DFT results

When MoCo (space group P4/mmm) (+2% biaxial strain in the (001) plane) is calculated with r²SCAN, the electronic DOS in a window of about ±0.2 eV centered on the Fermi energy is 0.623 states/eV per atom, the Fermi-surface average of v_F is 5.314 10⁵ m/s, the strain energy E_s is 14.51 meV per atom and the mean biaxial stress (tension positive) is 9.024 GPa.